Task: estimate the r2SCAN+rVV10 result for bismuth aluminum sulfide (Bi3AlS6) (Cmc2_1).
Answer: C11 96.9 GPa, C12 30.5 GPa, C13 57.0 GPa, C22 87.2 GPa, C23 45.2 GPa and C33 106 GPa

Task: estimate the DFT (r2SCAN) result for the Eu-Pd-In compound EuPdIn (Pnma).
Answer: C44 36.3 GPa, C55 24.7 GPa and C66 24.8 GPa

Task: estimate the r2SCAN+rVV10 result for C1 F1 N1 S1 Sn1 (Pnma).
Answer: C11 29.4 GPa, C12 14.6 GPa, C13 16.6 GPa, C22 48.3 GPa, C23 8.4 GPa and C33 18.2 GPa

Task: estimate the DFT (r2SCAN) result for terbium nickel germanide (TbNiGe2) (Cmcm).
Answer: C44 65.0 GPa, C55 51.7 GPa and C66 52.7 GPa

Task: estimate the r2SCAN+U result for cesium cobalt oxide (Cs2CoO3) (Cmce).
Answer: C44 7.4 GPa, C55 16.0 GPa and C66 13.1 GPa

Q: What does r2SCAN+rVV10 give for As1 Ba1 Ca1 Mg1 P1 (Cmc2_1)?
A: The C44 is 25.2 GPa, the C55 is 36.2 GPa and the C66 is 45.8 GPa.

Q: What does r2SCAN+U give for Cr1 Ni5 O24 P6 (R3)?
A: The C15 is 0.2 GPa.

Q: What does DFT (r2SCAN) give for the V-Mo-Ir compound VMo2Ir3 (Pmmm)?
A: The C11 is 635 GPa, the C12 is 223 GPa, the C13 is 98.1 GPa, the C22 is 533 GPa, the C23 is 228 GPa and the C33 is 624 GPa.

Task: estimate the DFT (r2SCAN) result for the Y-Ru-Pt-Al compound Y2RuPtAl4 (Amm2).
Answer: C11 148 GPa, C12 97.7 GPa, C13 52.6 GPa, C22 186 GPa, C23 68.3 GPa and C33 124 GPa

Task: estimate the r2SCAN+rVV10 result for SrSn4Se6 (P1).
Answer: C45 -0.2 GPa, C46 2.3 GPa and C56 -3.2 GPa

Q: What does r2SCAN+rVV10 give for Y2SbSe (Pmmn)?
A: The C44 is 28.0 GPa, the C55 is 80.4 GPa and the C66 is 28.7 GPa.

Q: What does DFT (r2SCAN) give for As1 O5 Sc1 Sr1 (C2/c)?
A: The C11 is 157 GPa, the C12 is 54.8 GPa, the C13 is 44.0 GPa, the C22 is 230 GPa, the C23 is 70.9 GPa and the C33 is 171 GPa.

Q: What does DFT (r2SCAN) give for In2 K4 O21 Si8 (P2_1/c)?
A: The C11 is 75.3 GPa, the C12 is 27.3 GPa, the C13 is 23.5 GPa, the C22 is 150 GPa, the C23 is 41.2 GPa and the C33 is 116 GPa.

Task: estimate the r2SCAN+rVV10 result for C12H8CoCuN8O4 (C2/c).
Answer: C44 5.9 GPa, C55 11.3 GPa, C66 34.1 GPa, C15 -15.7 GPa, C25 -5.2 GPa and C35 -6.2 GPa

Q: What does DFT (r2SCAN) give for Sb1 Si1 Ta1 (P4/nmm)?
A: The C11 is 262 GPa, the C12 is 87.5 GPa, the C13 is 87.5 GPa, the C33 is 275 GPa, the C44 is 106 GPa and the C66 is 132 GPa.

Q: What does r2SCAN+rVV10 give for Br1 Cl1 Ga1 (C2/m)?
A: The C46 is -1.1 GPa.

Task: estimate the r2SCAN+U result for Cu1 O16 P4 V3 (Pm).
Answer: C46 14.0 GPa

Q: What does r2SCAN+rVV10 give for Ir2 Se1 Te3 Y6 (C2/m)?
A: The C44 is 59.6 GPa, the C55 is 35.8 GPa, the C66 is 30.8 GPa, the C15 is 7.1 GPa, the C25 is -7.4 GPa and the C35 is -6.7 GPa.

Q: What does DFT (r2SCAN) give for Sc8Ru2Al (Imm2)?
A: The C11 is 114 GPa, the C12 is 57.4 GPa, the C13 is 66.2 GPa, the C22 is 131 GPa, the C23 is 62.9 GPa and the C33 is 126 GPa.

Q: What does DFT (r2SCAN) give for the Ca-Ag-Ga compound Ca3AgGa3 (C2/m)?
A: The C46 is 2.1 GPa.

Task: estimate the DFT (r2SCAN) result for calcium aluminum oxide (Ca11Al14O32) (C2).
Answer: C46 2.1 GPa

Q: What does DFT (r2SCAN) give for Zr4AuC3 (P63/mmc)?
A: The C11 is 341 GPa, the C12 is 103 GPa, the C13 is 112 GPa, the C33 is 287 GPa and the C44 is 62.2 GPa.

Q: What does DFT (r2SCAN) give for Zr2NiSi3 (Fmmm)?
A: The C44 is 97.6 GPa, the C55 is 101 GPa and the C66 is 98.3 GPa.

Q: What does DFT (r2SCAN) give for copper germanide (Cu7Ge) (Fm-3m)?
A: The C11 is 183 GPa, the C12 is 140 GPa and the C44 is 81.0 GPa.

Task: estimate the DFT (r2SCAN) result for Y12Co6Te (Im-3).
Answer: C11 85.0 GPa, C12 35.8 GPa and C44 28.2 GPa

Task: estimate the DFT (r2SCAN) result for barium rhodium tin phosphide (BaRh2SnP) (I4mm).
Answer: C11 147 GPa, C12 64.1 GPa, C13 47.0 GPa, C33 80.3 GPa, C44 35.6 GPa and C66 73.8 GPa

Task: estimate the DFT (r2SCAN) result for orthorhombic magnesium tin nitride.
Answer: C11 235 GPa, C12 99.9 GPa, C13 79.7 GPa, C22 221 GPa, C23 80.8 GPa and C33 220 GPa

Task: estimate the DFT (r2SCAN) result for Cu9In4 (P-43m).
Answer: C11 193 GPa, C12 85.2 GPa and C44 55.0 GPa

Task: estimate the r2SCAN+U result for rubidium uranium bromide (Rb2UBr6) (P2_1/c).
Answer: C46 0.5 GPa

Task: estimate the r2SCAN+U result for aluminum vanadium tungsten oxide (AlVW2O8) (P2/c).
Answer: C46 -8.2 GPa

Task: estimate the DFT (r2SCAN) result for Sr2LaAu3 (Cmmm).
Answer: C11 80.3 GPa, C12 35.2 GPa, C13 33.4 GPa, C22 77.2 GPa, C23 33.0 GPa and C33 82.8 GPa

Q: What does DFT (r2SCAN) give for Sc3Mg2Zr2 (Cmmm)?
A: The C11 is 124 GPa, the C12 is 33.5 GPa, the C13 is 27.6 GPa, the C22 is 132 GPa, the C23 is 6.3 GPa and the C33 is 134 GPa.